Computed values

Calculations on Ca2Zn2SiGe in P-6m2 with HSE06 yield a volume of 21.7 A^3/atom.